Calculated properties

| Crystal | Symmetry | Functional | Result |
|---|---|---|---|
| ZnSn(BO<sub>3</sub>)<sub>2</sub> | R-3, No. 148 | DFT (r2SCAN) | net spin moment 0.00 μB per atom |
| (331) Li<sub>2</sub>PtSn surface | F-43m, No. 216 | DFT (r2SCAN) | surface energy 0.89 J/m^2 |
| CdAl2PoTe3 | Cm | HSE06+D3 | ΔH<sub>f</sub> -0.44 eV atom⁻¹ |
| charge-neutral OV centre with a single back-site carbon in 3C-SiC under an applied strain of (−0.6, −1.6, −1.4)% | - | ΔSCF r²SCAN with transition dipole from the orbitals | spontaneous emission lifetime 23.0 ns |